Compound & Case & Functional & Remark & Shortest bond length N-C [Å] & Longest bond length N-C [Å] & Bond length N-Si [Å] & Hydrogen-bond length from H to its acceptor (accepted from O) [Å] & Height above the adsorbate-free surface's top heavy atom [Å] \\
\hline
(101) surface of α-cristobalite SiO$_2$ with a single-silanol density of 4.9 nm⁻² & N atom (in C6H16NSi; bonded to 2 C and Si; accepting an H bond from O) of the adsorbed product of the step O-H* + SiMe3(NEt2) → O-SiMe2(NEt2)* + CH4, adsorbed at an areal density of 0.61/nm² & r2SCAN+rVV10 & the product may have lower forms & 1.48 & 1.49 & 1.77 & 1.62 & 1.7 \\